Si(100)-(2×1):H with one H per dimer atom versus amorphous SiO2 with 4.1 OH nm⁻², initial uptake of HfCl4 after the inhibitor (dimethylamino)trimethylsilane (100 Pa; a layer with a one-molecule gap in each cell wherever it stays), precursor gas at 10 Pa by transition-state theory on ωB97M-V//r²SCAN+rVV10 (no better than guessing on published processes) (remark: r2SCAN+rVV10 missed its lab check on sticking probabilities; first steps on ideal surfaces, not a film's selectivity; one patch of a glass that a learned potential made; the limits are for a further step that takes 1 s or no time; the slab has a lower form; this approach missed its lab check on selectivity; uptake on SiO2 may be too high) => lower limit of log₁₀[r_uptake(H-terminated Si)/r_uptake(SiO2)] at 150 °C -19.0, lower limit of log₁₀[r_uptake(H-terminated Si)/r_uptake(SiO2)] at 250 °C -15.4, upper bound of log₁₀ of the uptake rate on hydrogen-terminated silicon relative to SiO2 at 150 °C -12.1, upper bound of log₁₀ of the uptake rate on hydrogen-terminated silicon relative to SiO2 at 250 °C -9.8